DFT results

Crystal, Symmetry, Method, CIE 1976 lightness, CIELAB a*, Yellowness (b*), CIELAB chroma C*
Y₃PdCu₂Al₃, "P6̄2m, hexagonal", DFT-r2SCAN, 75, 0.00, 1, 1
Mg₂AgAu₄Sn, "R3̄m, rhombohedral", DFT-r2SCAN, 91, -1, 0.00, 1
ordered Sr₀.₅Ca₀.₅Pt₂, "F4̄3m, cubic", DFT-r2SCAN, 81, -3, 10, 10
Mg₃RhCu₂, "P4/mmm, tetragonal", DFT-r2SCAN, 88, 2, 9, 9
AuSb₂P, "Cm, monoclinic", DFT-r2SCAN, 85, 2, -2, 2
TiW, "P2₁/m, monoclinic", DFT-r2SCAN, 77, 1, 1, 2
CdBi₂, "I4/mmm, tetragonal", r²SCAN+rVV10, 88, -3, 14, 14
Ho₂Mo₂C₃, "C2/m, monoclinic", DFT-r2SCAN, 73, -1, 9, 9
Cu5Si, Amm2, DFT-r2SCAN, 86, 0.00, 5, 5
Sc₂HfC₂, "R3̄m, rhombohedral", DFT-r2SCAN, 66, 1, -5, 5
YAg₂Zn₄, "I4/mmm, tetragonal", DFT-r2SCAN, 80, 0.00, 1, 1
La₂MgIr₄As₃, "P4̄m2, tetragonal", DFT-r2SCAN, 74, 0.00, 0.00, 0.00
Y2PdAs2, P63mc, DFT-r2SCAN, 71, 6, 4, 7
Nb₁₄RhIr, "Cmmm, orthorhombic", DFT-r2SCAN, 84, 0.00, 6, 6
D019 Zr₃Al, -, DFT-r2SCAN, 79, 1, -2, 2
Nb₂Co₃Rh₃, "Pmmm, orthorhombic", DFT-r2SCAN, 85, -1, 0.00, 1
Ca₃IrAg₂, "Cmmm, orthorhombic", DFT-r2SCAN, 84, -1, 9, 9
Nb₆SbTe, "Pm3̄, cubic", DFT-r2SCAN, 82, -2, 3, 4
Ba₂AgZn₃Sb₄, "P4̄m2, tetragonal", r²SCAN+rVV10, 73, -2, -6, 6
Sc₂Pt₄GaGe, "Amm2, orthorhombic", DFT-r2SCAN, 76, -1, 3, 3
Cu4Au4Ge, I4/mmm, DFT-r2SCAN, 86, 2, 7, 7
ZrAgB, "P3̄m1, trigonal", DFT-r2SCAN, 77, 8, 6, 10
LaCu5Au7, Imm2, DFT-r2SCAN, 82, 4, 8, 9
ScMgCu₂, "P4/mmm, tetragonal", DFT-r2SCAN, 81, -5, 15, 15